First-principles data

With strained cells' stresses (r2SCAN+rVV10), we obtain for Te2Se3Br (space group P-1) a longitudinal modulus, as AMSET was given it of 29 GPa.